We ran MS2 on B2 FeTi and found that its net magnetization is 0.00 μB/atom.
We ran HSE on MnSiO$_{3}$ clinopyroxene (remark: in its own antiferromagnetic order) and found that its net magnetization is 0.00 μB/atom.
We ran GGA-PBE on SrMn2As2 (space group P-3m1) (remark: in its own antiferromagnetic order) and found that its net magnetization is 0.00 μB/atom.
When YbNaP$_{2}$S$_{6}$ (space group P$\bar{1}$) is calculated with optB88-vdW, the net magnetization is 0.09 μB/atom.
When Fe$_{3}$P (space group I$\bar{4}$) is calculated with GGA-PBE, the net magnetization is 1.41 μB/atom. Experimentally, Fe3P (I-4) has a saturation moment per atom of 1.38 μB.
When MnI2 (space group P-3m1) is calculated with DFT-LDA (remark: in its own antiferromagnetic order), the net magnetization is 0.00 μB/atom.
When YCrO4 (space group I41/amd) is calculated with GGA-PBE, the net magnetization is 0.17 μB/atom.
We ran r²SCAN on La5Si3 (space group I4/mcm) and found that its net magnetization is 0.12 μB/atom.
When Ru$_{2}$USi$_{2}$ (space group I4/mmm) is calculated with revPBE (remark: in its own antiferromagnetic order), the net magnetization is 0.00 μB/atom.
When AgGdGe (space group P$\bar{6}$2m) is calculated with PBE0 (remark: in its own antiferromagnetic order), the net magnetization is 0.00 μB/atom.
When karelianite (V$_{2}$O$_{3}$) is calculated with PBE+D3 (remark: in its own antiferromagnetic order), the net magnetization is 0.00 μB/atom.
When KEuPSe4 (space group P21/m) is calculated with PBE0, the net magnetization is 1.00 μB/atom.
We ran MS2 on Al$_{2}$CuO$_{4}$ spinel (remark: in its own antiferromagnetic order) and found that its net magnetization is 0.00 μB/atom.
We ran B3LYP on OsCa$_{3}$LiO$_{6}$ (space group R$\bar{3}$c) (remark: in its own antiferromagnetic order) and found that its net magnetization is 0.00 μB/atom.
We ran PBE+U on Mn$_{5}$Si$_{3}$O$_{12}$ (space group Ia$\bar{3}$d) (remark: in its own antiferromagnetic order) and found that its net magnetization is 0.00 μB/atom.
We ran vdW-DF3-opt2 on alpha-NiS and found that its net magnetization is 0.00 μB/atom.